Calculated properties

According to r2SCAN+rVV10, rhombohedral CaHfBi2 in R-3m has a Hf 5d PDOS per atom integrated over occupied states of 2.8, a Bi 6s PDOS per atom integrated over occupied states of 1.7, an EF-referenced center of mass of the occupied Bi 6s partial DOS of -11.06 eV, a Bi 6p PDOS per atom integrated over occupied states of 4.2 and an EF-referenced center of mass of the occupied Bi 6p partial DOS of -2.55 eV.